Simulation summary

formula; symmetry; system; expt.; method; remark; result
V5Pt4Ni; P4/mmm, tetragonal; -; -; r2SCAN meta-GGA; -; cell volume per atom 13.6 Å3/atom
LaMo2Si2C; P4/mmm, tetragonal; -; -; r2SCAN meta-GGA; -; "a 4.235 Å; c 5.481 Å"
Ba2SrRuSb2O6; P-3m1, trigonal; -; -; HSE06 hybrid DFT; doubtful: it includes the strain energy of another functional's geometry; formation energy per atom -1.75 eV atom⁻¹
PdZn3; I4/mmm; (100) surface, 7.5 Å film; -; optB88-vdW; -; average DOS within approximately ±0.2 eV of the Fermi level 0.349 states/eV per atom
Cu2C3S3; P-1; Ru substituting for Cu (site 1 of 3), 1 in 8; -; r2SCAN meta-GGA; -; "average DOS within approximately ±0.4 eV of the Fermi level 0.214 states/eV per atom; spin polarization near the Fermi level 8.38 %; net μ_spin per cell 1.015 μ_B; highest spin moment of any atom 0.923 μ_B"
diaspore-type HGaO2(010) surface; -; film 7.4 angstroms in thickness; HGaO2 (α, Pnma): optical gap = 5.27 eV (direct allowed transition, sol-gel dip-coated film on quartz, UV-VIS absorption); r2SCAN+D3(BJ); -; calculated direct gap E_g,dir 3.234 eV
ScTiAg4; P4/mmm; (110) surface, 9.7 Å film; -; HSE06 hybrid DFT; -; "average DOS within approximately ±0.2 eV of the Fermi level 0.365 states/eV per atom; spin polarization near the Fermi level -36.98 %; highest spin moment of any atom 1.585 μ_B"
delafossite YCuO2; R-3m, rhombohedral; tantalum dopant on an yttrium site, 1 of 7 replaced; -; r2SCAN meta-GGA; doubtful: the moment doesn't fit the electron count, so bands are partly filled on this k-mesh; "net μ_spin per cell 1.478 μ_B; highest spin moment of any atom 0.797 μ_B"
RuCu8Al3; P3m1, trigonal; neutral copper monovacancy (site 6 of 8), 36-atom cell, chemical potentials of the pure elements; -; BEEF-vdW; doubtful: it includes the strain energy of another functional's geometry; energy of formation 0.14 eV
MgHf12Al3; P4/mmm, tetragonal; neutral hafnium monovacancy (site 2 of 5), cell size N_atoms = 32; -; r2SCAN meta-GGA; -; average DOS within approximately ±0.4 eV of the Fermi level 0.767 states/eV per atom
BaZnInGa2(010) surface; Imm2, orthorhombic; film 11.3 angstroms in thickness; -; DFT-LDA; -; electron work function 3.36 eV
Cd4ZnTe5; Cm, monoclinic; -; -; rev-vdW-DF2; -; direction-averaged hole mass m_h (harmonic mean) 0.133 m₀
Pt3In(0001) surface; P6_3/mmc, hexagonal; film 6.9 angstroms in thickness; -; DFT-LDA; doubtful; average DOS within approximately ±0.2 eV of the Fermi level 1.153 states/eV per atom
strontium tungstate; C2/c, monoclinic; tin dopant on a tungsten site, 1 of 4 replaced; -; DFT (PBEsol); doubtful: it relaxed to a cell whose proportions differ from the given one's by over 8%; "net μ_spin per cell 2 μ_B; highest spin moment of any atom 0.478 μ_B"
AgCuF6(10-10) surface; R-3, rhombohedral; film 6.1 angstroms in thickness; -; HSE06 hybrid DFT; -; calculated bandgap 1.50 eV
LaTi2Ga4; I4/mmm; (101) surface, 12.7 Å film; -; DFT (PBEsol); -; specific surface energy 1.41 J m⁻²
MgCd7Se6Te2; C2; neutral Cd-on-Te antisite, 32-atom cell; -; evGW0@r2SCAN; -; "calculated widest band gap in the vicinity of the Fermi level 1.421 eV; calculated energy of the lowest unoccupied state relative to the highest occupied state 1.421 eV"
Ba3Mg4La; P4/mmm, tetragonal; -; -; r2SCAN meta-GGA; -; formation energy per atom -0.06 eV atom⁻¹
InFeB2O6; R-3, rhombohedral; lead dopant on an indium site, 1 of 4 replaced; -; HSE06 hybrid DFT; "not the ground state; doubtful: it includes the strain energy of another functional's geometry"; energy of substitution 2.74 eV
BaGe3Se4; Pm, monoclinic; neutral selenium monovacancy (site 2 of 4), 32-atom cell, chemical potentials of the pure elements; -; HSE06 hybrid DFT; -; energy of formation 2.53 eV
Co3NiCu4; Fmm2, orthorhombic; -; -; EAM (force field); -; "v_t (polycrystal) 2.655 km/s; elastic-constant Debye temperature T_D 391.7 K"
Ag2Cu3Al8; Cmmm; (110) surface, 13.7 Å film; -; r2SCAN meta-GGA; -; specific surface energy 1.13 J m⁻²
Pt5S5Se4Te; P3m1; neutral S vacancy (site 5 of 5), 45-atom cell; -; r2SCAN+D3(BJ); -; average DOS within approximately ±0.4 eV of the Fermi level 0.250 states/eV per atom
Ge5Si4C; R3m, rhombohedral; -; -; DFT (PBEsol); -; bulk elastic modulus 87 GPa